Relaxed structures from a DFT study of the step BH3(g) → BH2* + H* (at the two atoms of one dimer (bare Si and bare Si)) on clean Si0.25Ge0.75(001)-2×1

They can include metastable forms, forms that only their symmetry keeps from distorting, and reference structures, such as a clean host or a free molecule. Many lattices were held, and may come from another functional. Learned potentials proposed many of the starting structures, and made any amorphous part.

A slab (1 B, 83 Ge, 35 H and 29 Si atoms), relaxed in r2SCAN+rVV10 with the first 64 atoms held:
148
Lattice="15.8444 0 0 0 15.8444 0 0 0 22" pbc="T T F"
H 1.981 0.81 4.75
H 5.942 0.81 4.75
H 9.903 0.81 4.75
H 13.864 0.81 4.75
H 1.981 3.152 4.75
H 5.942 3.152 4.75
H 9.903 3.152 4.75
H 13.864 3.152 4.75
H 1.981 4.771 4.75
H 5.942 4.809 4.782
H 9.903 4.771 4.75
H 13.864 4.771 4.75
H 1.981 7.113 4.75
H 5.942 7.075 4.782
H 9.903 7.113 4.75
H 13.864 7.113 4.75
H 1.981 8.732 4.75
H 5.942 8.732 4.75
H 9.903 8.732 4.75
H 13.864 8.77 4.782
H 13.864 11.036 4.782
H 1.981 11.074 4.75
H 5.942 11.074 4.75
H 9.903 11.074 4.75
H 1.981 12.731 4.782
H 5.942 12.731 4.782
H 9.903 12.693 4.75
H 13.864 12.693 4.75
H 1.981 14.997 4.782
H 5.942 14.997 4.782
H 9.903 15.035 4.75
H 13.864 15.035 4.75
Ge 1.981 1.981 5.75
Ge 5.942 1.981 5.75
Ge 9.903 1.981 5.75
Ge 13.864 1.981 5.75
Ge 1.981 5.942 5.75
Si 5.942 5.942 5.75
Ge 9.903 5.942 5.75
Ge 13.864 5.942 5.75
Ge 1.981 9.903 5.75
Ge 5.942 9.903 5.75
Ge 9.903 9.903 5.75
Si 13.864 9.903 5.75
Si 1.981 13.864 5.75
Si 5.942 13.864 5.75
Ge 9.903 13.864 5.75
Ge 13.864 13.864 5.75
Ge 0 1.981 7.151
Ge 3.961 1.981 7.151
Si 7.922 1.981 7.151
Ge 11.883 1.981 7.151
Ge 0 5.942 7.151
Si 3.961 5.942 7.151
Ge 7.922 5.942 7.151
Ge 11.883 5.942 7.151
Ge 0 9.903 7.151
Ge 3.961 9.903 7.151
Ge 7.922 9.903 7.151
Si 11.883 9.903 7.151
Ge 0 13.864 7.151
Ge 3.961 13.864 7.151
Si 7.922 13.864 7.151
Ge 11.883 13.864 7.151
Si 7.906 0.003 8.467
Ge 7.849 3.932 8.544
Ge 3.982 3.996 8.543
Ge 11.939 7.945 8.539
Ge 7.881 11.912 8.544
Si 11.907 11.856 8.489
Si 15.823 11.882 8.531
Ge 3.987 0.001 8.573
Ge 11.973 0.002 8.579
Si 15.827 0.004 8.552
Ge 11.895 3.956 8.575
Ge 15.769 3.962 8.564
Ge 0.023 7.922 8.584
Ge 3.994 7.894 8.555
Ge 7.907 7.919 8.569
Ge 3.946 11.881 8.578
Si 1.918 11.854 9.843
Ge 9.934 11.877 9.849
Si 1.96 15.832 9.824
Ge 9.887 15.798 9.828
Ge 9.856 3.937 9.883
Ge 1.948 3.984 9.868
Ge 9.937 7.943 9.898
Si 2.022 7.967 9.891
Ge 6.008 0.001 10.008
Si 13.935 0.029 10.02
Ge 13.89 7.919 10.048
Ge 13.844 11.892 9.952
Ge 13.831 3.927 10.092
Ge 5.914 3.972 10.078
Ge 5.96 7.918 10.065
Ge 5.921 11.896 10.057
Ge 1.976 1.945 11.205
Si 1.98 9.926 11.176
Si 9.882 9.923 11.209
Si 9.875 13.848 11.199
Ge 1.985 13.851 11.18
Ge 9.872 1.928 11.263
Ge 9.878 5.924 11.257
Ge 1.979 5.996 11.264
Ge 13.86 13.893 11.43
Si 13.865 1.928 11.464
Ge 5.905 1.967 11.516
Ge 13.915 5.94 11.537
Ge 5.965 9.911 11.514
Ge 13.873 9.929 11.468
Ge 5.963 13.883 11.521
Ge 5.984 5.953 11.56
Ge 11.751 9.882 12.75
Si 8.075 13.78 12.742
Ge 11.752 14.038 12.746
Ge 11.827 1.83 12.801
Si 3.826 1.851 12.773
Ge 0.046 2.092 12.793
Ge 11.809 5.985 12.831
Ge 3.833 9.824 12.762
Ge 0.134 9.97 12.769
Ge 8.089 10.006 12.798
Ge 0.078 13.711 12.806
Si 3.862 14.04 12.756
Ge 7.963 2.069 12.912
Si 0.112 5.83 12.854
Ge 8.073 5.88 12.901
Ge 3.893 6.082 12.882
Si 0.992 7.869 13.515
Si 8.919 15.831 13.532
Ge 2.974 3.942 13.603
Ge 2.985 11.968 13.567
Ge 10.798 11.965 13.594
Ge 0.985 15.832 13.6
Ge 10.882 3.904 13.675
Si 8.667 7.965 13.975
Si 11.122 7.95 14.024
Si 8.503 11.955 14.239
Ge 3.389 0.012 14.36
Ge 0.578 3.966 14.41
Ge 3.267 7.984 14.426
Ge 0.612 11.845 14.43
Ge 11.22 15.835 14.419
Ge 8.506 3.962 14.516
H 8.176 8.004 15.391
B 10.627 7.986 15.903
H 10.426 9.033 16.44
H 10.423 6.96 16.479

A slab (1 B, 83 Ge, 35 H and 29 Si atoms), relaxed in rev-vdW-DF2 with the first 64 atoms held:
148
Lattice="15.8444 0 0 0 15.8444 0 0 0 22" pbc="T T F"
H 1.981 0.81 4.75
H 5.942 0.81 4.75
H 9.903 0.81 4.75
H 13.864 0.81 4.75
H 1.981 3.152 4.75
H 5.942 3.152 4.75
H 9.903 3.152 4.75
H 13.864 3.152 4.75
H 1.981 4.771 4.75
H 5.942 4.809 4.782
H 9.903 4.771 4.75
H 13.864 4.771 4.75
H 1.981 7.113 4.75
H 5.942 7.075 4.782
H 9.903 7.113 4.75
H 13.864 7.113 4.75
H 1.981 8.732 4.75
H 5.942 8.732 4.75
H 9.903 8.732 4.75
H 13.864 8.77 4.782
H 13.864 11.036 4.782
H 1.981 11.074 4.75
H 5.942 11.074 4.75
H 9.903 11.074 4.75
H 1.981 12.731 4.782
H 5.942 12.731 4.782
H 9.903 12.693 4.75
H 13.864 12.693 4.75
H 1.981 14.997 4.782
H 5.942 14.997 4.782
H 9.903 15.035 4.75
H 13.864 15.035 4.75
Ge 1.981 1.981 5.75
Ge 5.942 1.981 5.75
Ge 9.903 1.981 5.75
Ge 13.864 1.981 5.75
Ge 1.981 5.942 5.75
Si 5.942 5.942 5.75
Ge 9.903 5.942 5.75
Ge 13.864 5.942 5.75
Ge 1.981 9.903 5.75
Ge 5.942 9.903 5.75
Ge 9.903 9.903 5.75
Si 13.864 9.903 5.75
Si 1.981 13.864 5.75
Si 5.942 13.864 5.75
Ge 9.903 13.864 5.75
Ge 13.864 13.864 5.75
Ge 0 1.981 7.151
Ge 3.961 1.981 7.151
Si 7.922 1.981 7.151
Ge 11.883 1.981 7.151
Ge 0 5.942 7.151
Si 3.961 5.942 7.151
Ge 7.922 5.942 7.151
Ge 11.883 5.942 7.151
Ge 0 9.903 7.151
Ge 3.961 9.903 7.151
Ge 7.922 9.903 7.151
Si 11.883 9.903 7.151
Ge 0 13.864 7.151
Ge 3.961 13.864 7.151
Si 7.922 13.864 7.151
Ge 11.883 13.864 7.151
Si 7.904 0.003 8.474
Si 11.91 11.849 8.501
Ge 3.98 0.001 8.618
Ge 11.973 0.002 8.627
Si 15.826 0.004 8.578
Ge 7.84 3.926 8.581
Ge 3.979 4.003 8.575
Ge 11.887 3.955 8.616
Ge 15.762 3.962 8.609
Ge 0.035 7.921 8.623
Ge 3.989 7.887 8.594
Ge 7.913 7.918 8.611
Ge 11.939 7.95 8.575
Ge 3.939 11.881 8.614
Ge 7.885 11.918 8.581
Si 15.835 11.881 8.561
Ge 1.948 3.984 9.949
Si 1.917 11.849 9.91
Ge 9.955 11.87 9.907
Si 1.94 15.828 9.884
Ge 9.863 15.788 9.89
Ge 9.846 3.928 9.965
Ge 9.941 7.946 9.987
Si 2.023 7.971 9.971
Ge 13.845 11.892 9.983
Si 13.95 0.032 10.068
Ge 5.904 3.977 10.149
Ge 5.961 7.917 10.129
Ge 13.896 7.92 10.108
Ge 5.919 11.898 10.119
Ge 6.023 15.843 10.057
Ge 13.822 3.919 10.166
Ge 1.966 1.927 11.312
Si 1.985 9.93 11.264
Si 9.89 9.935 11.315
Ge 1.981 13.85 11.273
Si 9.866 13.838 11.285
Ge 9.854 1.91 11.387
Ge 9.888 5.914 11.383
Ge 1.988 6.003 11.386
Si 13.864 1.909 11.539
Ge 13.883 9.94 11.548
Ge 13.862 13.892 11.492
Ge 5.896 1.96 11.604
Ge 13.933 5.942 11.632
Ge 5.974 9.914 11.609
Ge 5.967 13.887 11.613
Ge 5.996 5.959 11.669
Si 8.082 13.771 12.849
Ge 11.752 14.075 12.845
Si 3.824 1.828 12.893
Ge 11.841 1.799 12.924
Ge 0.018 2.103 12.922
Ge 3.834 9.81 12.883
Ge 11.765 9.9 12.877
Ge 0.144 9.975 12.886
Ge 8.099 10.044 12.933
Ge 0.063 13.678 12.932
Si 3.865 14.073 12.866
Si 0.111 5.813 12.995
Ge 11.837 5.989 12.982
Ge 3.912 6.111 13.043
Ge 7.931 2.085 13.075
Ge 8.078 5.873 13.065
Ge 2.964 3.937 13.742
Si 1 7.855 13.654
Ge 2.972 11.986 13.696
Ge 10.77 11.994 13.745
Ge 0.989 15.824 13.746
Si 8.926 15.83 13.66
Ge 10.885 3.892 13.841
Si 8.675 7.988 14.122
Si 11.146 7.968 14.18
Si 8.442 11.99 14.447
Ge 3.431 0.011 14.558
Ge 0.537 3.961 14.611
Ge 3.28 8.008 14.646
Ge 0.581 11.83 14.632
Ge 11.241 15.827 14.625
Ge 8.478 3.964 14.751
H 8.158 8.036 15.544
B 10.598 8.014 16.047
H 10.387 6.981 16.624
H 10.398 9.072 16.581

A slab (1 B, 83 Ge, 35 H and 29 Si atoms), relaxed in PBEsol with the first 64 atoms held:
148
Lattice="15.8444 0 0 0 15.8444 0 0 0 22" pbc="T T F"
H 1.981 0.81 4.75
H 5.942 0.81 4.75
H 9.903 0.81 4.75
H 13.864 0.81 4.75
H 1.981 3.152 4.75
H 5.942 3.152 4.75
H 9.903 3.152 4.75
H 13.864 3.152 4.75
H 1.981 4.771 4.75
H 5.942 4.809 4.782
H 9.903 4.771 4.75
H 13.864 4.771 4.75
H 1.981 7.113 4.75
H 5.942 7.075 4.782
H 9.903 7.113 4.75
H 13.864 7.113 4.75
H 1.981 8.732 4.75
H 5.942 8.732 4.75
H 9.903 8.732 4.75
H 13.864 8.77 4.782
H 13.864 11.036 4.782
H 1.981 11.074 4.75
H 5.942 11.074 4.75
H 9.903 11.074 4.75
H 1.981 12.731 4.782
H 5.942 12.731 4.782
H 9.903 12.693 4.75
H 13.864 12.693 4.75
H 1.981 14.997 4.782
H 5.942 14.997 4.782
H 9.903 15.035 4.75
H 13.864 15.035 4.75
Ge 1.981 1.981 5.75
Ge 5.942 1.981 5.75
Ge 9.903 1.981 5.75
Ge 13.864 1.981 5.75
Ge 1.981 5.942 5.75
Si 5.942 5.942 5.75
Ge 9.903 5.942 5.75
Ge 13.864 5.942 5.75
Ge 1.981 9.903 5.75
Ge 5.942 9.903 5.75
Ge 9.903 9.903 5.75
Si 13.864 9.903 5.75
Si 1.981 13.864 5.75
Si 5.942 13.864 5.75
Ge 9.903 13.864 5.75
Ge 13.864 13.864 5.75
Ge 0 1.981 7.151
Ge 3.961 1.981 7.151
Si 7.922 1.981 7.151
Ge 11.883 1.981 7.151
Ge 0 5.942 7.151
Si 3.961 5.942 7.151
Ge 7.922 5.942 7.151
Ge 11.883 5.942 7.151
Ge 0 9.903 7.151
Ge 3.961 9.903 7.151
Ge 7.922 9.903 7.151
Si 11.883 9.903 7.151
Ge 0 13.864 7.151
Ge 3.961 13.864 7.151
Si 7.922 13.864 7.151
Ge 11.883 13.864 7.151
Si 7.904 0.003 8.464
Ge 7.837 3.929 8.55
Si 11.913 11.854 8.482
Si 15.825 11.883 8.536
Ge 3.989 0.001 8.586
Ge 11.976 0.001 8.593
Si 15.827 0.004 8.552
Ge 3.977 3.999 8.55
Ge 11.889 3.953 8.585
Ge 15.759 3.963 8.577
Ge 0.028 7.921 8.596
Ge 3.998 7.891 8.567
Ge 7.919 7.919 8.588
Ge 11.934 7.946 8.558
Ge 3.943 11.882 8.585
Ge 7.88 11.916 8.552
Ge 9.946 11.867 9.848
Si 1.952 15.832 9.832
Ge 9.879 15.784 9.841
Ge 9.844 3.918 9.897
Ge 1.942 3.99 9.89
Si 2.025 7.973 9.911
Si 1.917 11.855 9.857
Ge 6.018 0 10.021
Si 13.947 0.028 10.027
Ge 9.939 7.935 9.956
Ge 13.844 11.89 9.954
Ge 13.822 3.921 10.114
Ge 5.904 3.972 10.096
Ge 5.967 7.919 10.086
Ge 13.893 7.917 10.067
Ge 5.918 11.902 10.07
Ge 1.97 1.939 11.228
Si 1.982 9.932 11.194
Si 9.872 13.831 11.212
Ge 1.983 13.854 11.201
Ge 9.863 1.909 11.299
Ge 9.885 5.888 11.313
Ge 1.978 6.006 11.305
Si 9.893 9.943 11.253
Ge 13.866 13.891 11.437
Si 13.869 1.916 11.477
Ge 5.899 1.965 11.537
Ge 5.964 9.921 11.537
Ge 13.879 9.934 11.485
Ge 5.965 13.887 11.546
Ge 13.922 5.936 11.565
Ge 5.978 5.951 11.589
Si 3.819 1.843 12.797
Ge 11.833 1.811 12.822
Ge 0.04 2.084 12.823
Ge 3.828 9.826 12.788
Ge 11.768 9.897 12.793
Ge 0.143 9.961 12.789
Ge 8.081 10.097 12.838
Ge 0.074 13.67 12.838
Si 8.083 13.771 12.758
Si 3.861 14.079 12.779
Ge 11.753 14.076 12.754
Si 0.108 5.795 12.9
Ge 11.828 5.993 12.892
Ge 3.895 6.113 12.933
Ge 7.947 2.089 12.961
Ge 8.053 5.821 12.964
Si 1.013 7.841 13.509
Si 8.947 15.841 13.507
Ge 2.955 3.952 13.609
Ge 2.963 11.993 13.565
Ge 10.79 11.995 13.606
Ge 1.003 15.807 13.607
Ge 10.883 3.897 13.701
Si 8.802 7.975 13.769
Si 11.134 7.966 14.055
Si 8.497 12.006 14.341
Ge 3.395 0.024 14.42
Ge 0.572 3.943 14.468
Ge 3.263 8.009 14.491
Ge 0.612 11.819 14.484
Ge 11.22 15.838 14.475
Ge 8.514 3.938 14.617
H 8.628 8.019 15.407
B 9.975 8.006 15.718
H 9.997 6.969 16.341
H 10.02 9.064 16.303
